1. AuCu2Al3 (space group P4/mmm): DFT (r2SCAN) lattice parameter a 3.203 angstrom, unit-cell parameter c 8.289 angstrom, density ρ 7.910 g/cm^3, average distance from each atom to its closest neighbor 2.636 angstrom, average distance from Au to its 14 nearest neighbors 2.869 angstrom
2. cubic NiTl2OsO6 (space group Fm-3m): DFT (r2SCAN) (remark: not the ground state) lattice parameter a 7.928 angstrom